First-principles data

Crystal & Space group & Case & Method & Remark & Result \\
\hline
amorphous SiO2 with 4.1 Si-CH3 per nm² & - & O atom (in a molecule with no bond to the surface; bonded to C and Si; one of 4 alike) of intact adsorbed Si(OEt)4, coverage 0.69 per nm² & HSE06 ΔSCF on r²SCAN+rVV10 geometries & not checked against measurements; one small patch, and a learned potential made the glass & core-level O 1s binding-energy shift (relative to O bonded to C and Si in gaseous Si(OEt)4) -0.81 eV \\
hydrogenated a-C containing 36 atom % H (C96H54 supercell) & - & one triplet O2 molecule, site of lowest insertion energy in one supercell, nearest atom of the unperturbed glass 2.88 Å from its center, tightest contact O–H 2.67 Å & rev-vdW-DF2 on r²SCAN+rVV10 geometries & not checked against measurements; the glass is a bond-switching model; the search can miss sites where the gas takes an electron or reacts; another electronic state may be lower & solution energy (from the free gas, negative if bound) -0.39 eV \\
gas-phase dissociative ionization e⁻ + GeMeBr2 → GeBr2⁺ + CH3 + 2 e⁻ & - & - & CCSD(T)//ωB97X-D3(BJ) & not checked against measurements & thermochemical threshold energy at 0 K 10.96 eV \\
BN (boron nitride) & F-43m & substitutional Ti impurity at the B site, μi = μi(pure element) for every species & r²SCAN with HSE06 band edges & not converged with the cell's size; not checked against measurements & formation energy with Fermi level in mid gap 5.51 eV; most stable charge with Fermi level in mid gap 1 e \\
reaction Si2H6* + Cl* → SiH3SiH2* + HCl* on Si-terminated C54-TiSi2(111) precovered with 10.3 Cl per nm² & - & 1.36 nm² surface supercell & optB88-vdW//rev-vdW-DF2 & not checked against measurements; the surface itself rearranges; the layer rearranges into a lower form than its reference; an adsorbed state may be short-lived; it may split as it lands; the layer rearranges into a higher form than its reference, and a lower one may exist; the layer has a lower arrangement that the search missed; may include a further rebuilding of the surface & reaction energy (each species adsorbed separately) 0.37 eV \\
electron-impact fragmentation of RuF2Cl gas into the cation RuF2⁺ and the atomic anion Cl⁻ & - & - & B2GP-PLYP-D3(BJ)//ωB97X-D3(BJ) & not checked against measurements & thermochemical threshold energy at 0 K 9.27 eV \\
single gas-phase pair of neutral N and Ta atoms & - & state: lowest found, energy reference: free atoms & scalar-relativistic LDA & not checked against measurements; lacks spin-orbit coupling, which matters here & interaction energy (1.4 Å apart) -5.129 eV; interaction energy (1.5 Å apart) -7.427 eV \\
amorphous Ga-Zn oxide (Ga:Zn = 5:1) & - & Zn atom (bonded to 5 O at 1.93 to 2.47 Å), defect-free, quenched sample 1 & LAK on r²SCAN geometries & such values missed their lab check; a learned potential made the glass & quadrupole coupling C_Q of ⁶⁷Zn 17.3 MHz \\
elementary step *AlH3(N(CH3)3) → *AlH3 + *N(CH3)3 on the (111) surface of iridium & - & - & harmonic transition-state theory on RPBE//rev-vdW-DF2 & a bond is so stretched that an adsorbate may be little more than its pieces; it probably has a faster way to split; only an estimate, as no saddle converged & log10 of the backward rate constant in s⁻¹ (300 °C, per site at unit coverages) 7.1 \\
reaction Al(Me-amd)(CH3)* → Al(Me-amd)* + CH3* on Al-terminated θ-CuAl2(001) & - & Me-amd: N,N'-dimethylacetamidinate & harmonic transition-state theory on r²SCAN+rVV10//rev-vdW-DF2 & the same calculation in rev-vdW-DF2 missed its lab check on barriers; the barrier may be too low, as DFT didn't follow the whole path & log10 of the forward rate constant in s⁻¹ (200 °C) 3.4; log10 of the forward rate constant in s⁻¹ (300 °C) 5.6; log10 of the forward rate constant in s⁻¹ (400 °C) 7.1; log10 of the backward rate constant in s⁻¹ (300 °C, per site at unit coverages) 8.9 \\
gas-phase reaction SiH3(OSiMe3) → SiH3 + OSiMe3 & - & - & ωB97M(2)//PBE0-D3(BJ) & not checked against measurements & bond dissociation enthalpy at 298 K 538.1 kJ/mol \\
single gas-phase pair of neutral V and Zr atoms & - & state: lowest found, energy reference: free atoms & scalar-relativistic LDA & not checked against measurements & interaction energy (2 Å apart) -4.753 eV \\